Simulation summary

compound; case; theory; remark; result
bare ruthenium(0001); "reaction Hf(NMe2)4 → Hf(NMe2)3* + NMe2* (Hf(NMe2)4 = tetrakis(dimethylamido)hafnium) at a full inhibitor layer of 1,2-ethanedithiol (bound by ethanedithiol → C2H5S2* + ½ H2; 3.2 per nm²), less one molecule per cell,, in-plane cell area 1.57 nm²"; rev-vdW-DF2//r²SCAN+rVV10; "not checked against measurements; an unconfirmed saddle; the inhibitors move aside, over an unknown barrier"; "TS energy relative to separated reactants 0.23 eV; ΔE‡ (from the adsorbed state) 1.19 eV; transition-state energy difference between the inhibited and uninhibited surfaces (inhibited − uninhibited, each at its best site) 2.79 eV"
bare tungsten(110); "reaction Hf(NEtMe)4 → C12H31HfN4* + H* (by C-H scission; Hf(NEtMe)4 = tetrakis(ethylmethylamido)hafnium) at a full inhibitor layer of aniline (bound by aniline → C6H6N* + ½ H2; 2.7 per nm²), less one molecule per cell,, 10 Pa gas pressure, 1.48 nm² cell"; transition-state theory on optB88-vdW//r²SCAN+rVV10; "not checked against measurements; an unconfirmed saddle; with estimated vibrations"; "activation energy of the reaction from the adsorbed state, from the local Arrhenius slope at 250 °C 0.44 eV; log k (base 10, k in s⁻¹) for the surface reaction from the adsorbed state at 250 °C 5.2; log kb (base 10, backward reaction, s⁻¹) at 250 °C 4.8; log10 of the reactive sticking probability at 250 °C -2.9"
a-HfO2 with a surface OH coverage of 6.7 per nm²; "tetrakis(dimethylamido)hafnium adsorbed on a full inhibitor layer of dichlorodimethylsilane (bound by SiMe2Cl2 + H* → SiC2H6Cl* + HCl; 3.3 per nm²), in-plane cell area 1.19 nm²"; r²SCAN+rVV10; "not checked against measurements; one patch of a glass that a learned potential made"; non-dissociative adsorption energy (negative if bound) -0.74 eV
a-SiO2 with a surface OH coverage of 4.1 per nm²; "tris(tert-butoxy)(hydroxy)silane adsorbed on a full inhibitor layer of (dimethylamino)trimethylsilane (bound by SiMe3(NMe2) + H* → SiC3H9* + C2H7N; 2.8 per nm²), less one molecule per cell,, in-plane cell area 1.45 nm²"; transition-state theory on ωB97M-V//r²SCAN+rVV10; "not checked against measurements; one patch of a glass that a learned potential made; the slab has a lower form; with estimated vibrations"; "Arrhenius activation energy for molecular desorption (250 °C) 0.92 eV; lg(k_des/s⁻¹), molecular desorption, T = 150 °C 8.7; lg(k_des/s⁻¹), molecular desorption, T = 250 °C 10.8; lg(k_des/s⁻¹), molecular desorption, T = 350 °C 12.2"